Compound	Symmetry	Case	Functional	Result
intermetallic MnPd4	P-1, No. 2	-	PET-OMat-S (machine-learned potential)	Hill shear modulus 47.97 GPa; modulus of elasticity (Hill average) 127.5 GPa; Poisson's ratio (Hill) 0.329; longitudinal sound speed in the polycrystalline material 4.234 km/s; shear sound speed (polycrystalline) 2.138 km/s; elastic-constant Debye temperature TD 288.0 K
Co8InSiAl6	Fmmm	no spin	r2SCAN meta-GGA	density of states N(E) averaged over approximately EF ± 0.4 eV 0.564 states/eV per atom
BOs6Si2	P-62m, No. 189	in the unit cell of Fe6BSi2	HSE06 hybrid DFT	density of states N(E) averaged over approximately EF ± 0.2 eV 0.489 states/eV per atom
holmium cobalt carbide HoCoC	P4_2/mmc, No. 131	-	DFT (PBEsol)	cell volume per atom 14 Å³/atom